According to r2SCAN, a (100) slab of TiSi2-type TiGe2 (4.9 Å thick film) has a surface energy γ of 0.94 J/m^2. According to PET-OMAD-S (machine-learned potential), a (11-20) slab of PbSnSSe in P3m1, #156 (8.2 Å thick film) has a surface energy γ of 0.31 J/m^2. At the MACE-MPA-0 (machine-learned potential) level, a (11-20) slab of CoAg in P-6m2, #187 (5.4 Å thick film) shows a surface energy γ of 0.93 J/m^2. According to LDA, a (010) slab of ordered Sn0.5Ge0.25Si0.25 in Cm, #8 (11.0 Å thick film) (remark: doubtful: it includes the strain energy of another functional's geometry) has a surface energy γ of 0.65 J/m^2.